We ran scalar-relativistic r2SCAN on an isolated neutral I–Ta atom pair (lowest electronic state identified) and found that its energy gap between the two lowest electronic configurations found at 0.45 Å is 0.85 eV, its energy gap between the two lowest electronic configurations found at 0.5 Å is 0.88 eV, its energy gap between the two lowest electronic configurations found at 1.3 Å is 0.29 eV, its energy gap between the two lowest electronic configurations found at 1.4 Å is 0.29 eV, its energy gap between the two lowest electronic configurations found at 1.5 Å is 0.39 eV and its energy gap between the two lowest electronic configurations found at 1.6 Å is 0.54 eV.
When an isolated neutral C–Ne atom pair (lowest electronic state identified) is calculated with scalar-relativistic r2SCAN, the energy gap between the two lowest electronic configurations found at 0.25 Å is 0.96 eV, the energy gap between the two lowest electronic configurations found at 0.3 Å is 0.51 eV, the energy gap between the two lowest electronic configurations found at 0.35 Å is 0.64 eV, the energy gap between the two lowest electronic configurations found at 0.4 Å is 0.70 eV, the energy gap between the two lowest electronic configurations found at 0.45 Å is 0.82 eV and the energy gap between the two lowest electronic configurations found at 0.5 Å is 0.64 eV.
We ran scalar-relativistic r2SCAN on an isolated neutral Na–Fe atom pair (lowest electronic state identified) and found that its energy gap between the two lowest electronic configurations found at 1.3 Å is 0.07 eV, its energy gap between the two lowest electronic configurations found at 1.4 Å is 0.06 eV, its energy gap between the two lowest electronic configurations found at 1.5 Å is 0.18 eV, its energy gap between the two lowest electronic configurations found at 1.6 Å is 0.23 eV, its energy gap between the two lowest electronic configurations found at 1.8 Å is 0.22 eV and its energy gap between the two lowest electronic configurations found at 2 Å is 0.14 eV.
We ran scalar-relativistic r2SCAN on an isolated pair of neutral F and Zn atoms (lowest electronic state found) and found that its energy gap between the two lowest electronic configurations found at 0.15 Å is 0.33 eV, its energy gap between the two lowest electronic configurations found at 0.2 Å is 0.80 eV, its energy gap between the two lowest electronic configurations found at 0.25 Å is 0.88 eV, its energy gap between the two lowest electronic configurations found at 0.6 Å is 0.87 eV and its energy gap between the two lowest electronic configurations found at 0.7 Å is 0.03 eV.